Computed values

At the HSEsol level, the B(Si)–H(i) complex in sinoite (Si2N2O) (most stable geometry for each charge state) (remark: the supercell may bias an open shell's anisotropy; not checked against measurements) shows a slope of defect formation energy vs. (001) biaxial tensile strain, charge state +1, Fermi level at VBM of 232 meV/% and a strain derivative of the defect formation energy under uniaxial tension along [100], charge state +1, Fermi level at the VBM of 93 meV/%. At the ωB97M-V//ωB97X-D3(BJ) level, gaseous BeBr (name: beryllium monobromide) (remark: not checked against measurements) shows a VIE of 8.45 eV, an adiabatic IP of 8.36 eV, an E(neutral) − E(anion) with both at the neutral equilibrium geometry of 1.20 eV, an adiabatic electron affinity EA_ad of 1.33 eV and an anion vertical detachment energy of 1.54 eV. At the r2SCAN level, a Zn atom (bonded to 4 O; 3.84 Å from the defect) (the higher in coupling of 2 such) at an O vacancy holding two H (charge +2; as one H on metal and a hydroxyl; the missing O was bonded to 4 Zn; nearest metals Zn at 2.1 Å, Zn at 2.2 Å, Zn at 2.3 Å, Zn at 2.8 Å and Zn at 3.7 Å) in Ga-Zn-O in the amorphous phase (Ga:Zn at. ratio 1:5) (remark: such values missed their lab check; a learned potential made the glass; the sign means little, as η is near 1) shows a zinc-67 quadrupolar coupling C_Q of 30.4 MHz and an asymmetry parameter η of the electric field gradient tensor of 0.92. According to r2SCAN+rVV10 on rescaled r2SCAN geometries, the V_Ti–O complex in TiSi2 (Cmcm) (oxygen absorbed from gaseous O2 at a site bordered by 3 Si, counting the cost of creating the vacancy by moving one Ti to its elemental phase) (remark: not checked against measurements) has a heat of solution without zero-point correction of 1.19 eV and a ZPE-corrected solution energy (ZPE from r2SCAN) of 1.22 eV.